First-principles data

Mo3S2Te4 [P3m1, #156] / rVV10 (remark: without LO-TO splitting) / highest-frequency Γ mode without LO–TO splitting 322 cm-1